Simulation summary

monoclinic LaNbO4, substitutional Al impurity at the Nb site (Al(Nb)), on 1 of 4 sublattice sites / r2SCAN+D3(BJ) / net spin magnetic moment per cell 2 μB / maximum local spin moment 0.645 μB
Sc4PdCu2Ga in R-3m, (10-10) surface, 4.0 Å film / DFT (r2SCAN) / mean nearest-neighbour distance 2.632 angstrom / z_max − z_min of the slab's atomic positions 2.797 angstrom / min. internuclear distance 2.538 angstrom
Na2YAgI6 in R3, neutral I monovacancy (V(I)) (3-fold site), supercell size: 30 atoms / DFT (r2SCAN) / mean radial displacement of the defect's first coordination shell (positive outward) 0.400 angstrom / greatest distance moved by any host atom 1.984 angstrom
D022 VAl3, substitutional La impurity at the vanadium site (La(V)), on 1 of 9 sublattice sites / hybrid DFT (HSE06) / density of states within about 0.4 eV of the Fermi energy 0.215 states/eV per atom